| Formula | Case | Theory | Remark | Base-10 logarithm of the per-bond Eyring rate in s⁻¹ at 80 °C and an etchant concentration of 1 mol L⁻¹ |
|---|---|---|---|---|
| splitting of Si(OSiH3)(OH)2-OSiH3 (SiO2 model cluster) at the Si–O bond by H2O2 (its O–O bond remaining unbroken) under aqueous conditions | 3 added explicit waters, c(etchant) = 1 mol/L, along the associative path | ωB97M-V/C-PCM//B3LYP-D4 | this method missed its lab check; the change with temperature is unreliable | -1.5 |